Simulation summary

the CH$_{3}$C(O)CC(CH)O adsorbate on Mo(110) was studied in rev-vdW-DF2, where its shortest bond from adsorbate C to surface Mo equals 2.18 Å, its shortest bond from adsorbate O to surface Mo equals 2.13 Å, its longest C-C bond length within the adsorbate equals 1.50 Å and its longest C-O bond length within the adsorbate equals 1.45 Å.